First-principles data

At the HSE06 hybrid DFT level, rhombohedral Sc2O3 (scandium sesquioxide) [R-3c, No. 167] shows a calculated minimum direct band gap of 6.18 eV. Measurements on Sc2O3 (bixbyite, Ia-3) find a band gap of 6.3 eV.

At the r2SCAN meta-GGA level, HfO2: polar orthorhombic HfO2 with 4 C and 1 N added, and 3 O removed, in charge state +1, structure 403192 shows a net change in energy since the start of -6.36 eV.

At the LDA level, NbC/AlN (11 ML)/GaN at −2% strain with In in plane 3 of the channel (remark: planes in order from the GaN) shows a smallest out-of-plane buckling of a nitride atomic layer of 0.58 Å and a depth of the channel electron gas of 5.61 Å.

According to r2SCAN meta-GGA, orthorhombic RhCu6Au [Immm, No. 71] has a formation energy per atom of 0.02 eV/atom.

According to HSE06 hybrid DFT, tetragonal K3VO4·2H2O [I-42d, No. 122] has a calculated band-gap energy of 5.54 eV.

At the r2SCAN meta-GGA level, orthorhombic CaThGe3 [Pmma, No. 51] shows a cell volume per atom of 24.4 A^3/atom.

At the PBE level, Pd(111)-supported Pt3Cu at 250 °C under a pressure of 10000 Pa (remark: counted from water less hydrogen) shows a ΔE(O*) of 0.85 eV.

According to r²SCAN+rVV10, rhombohedral MgSeO3 (magnesium selenite) [R-3, No. 148] has a cell volume per atom of 12.9 A^3/atom.

According to r2SCAN meta-GGA, the (10-11) surface plane of hexagonal BaAgAs [P63/mmc, No. 194] has a γ_surf of 0.70 J m⁻².

According to r2SCAN meta-GGA, the (10-17) surface plane of rhombohedral ScBe3AlC3 [R3m, No. 160] (remark: may be polar) has a γ_surf of 1.93 J m⁻².

At the r2SCAN meta-GGA level, cubic LuRu2 [Fd-3m, No. 227] shows a theoretical density of 12.25 g/cc, an energy above the lowest-energy combination of other phases of 38 meV per atom, a cohesive energy per atom of 5.97 eV/atom and a Fermi-level density of states of 0.84 per eV per atom.

At the r²SCAN+rVV10 level, chalcopyrite copper aluminium ditelluride shows a theoretical density of 5.30 g/cc, an energy above the lowest-energy combination of other phases of -33 meV per atom and a cohesive energy per atom of 3.60 eV/atom. In experiments on CuAlTe2 (I-42d), the density is 5.5 g/cm³ (chalcopyrite).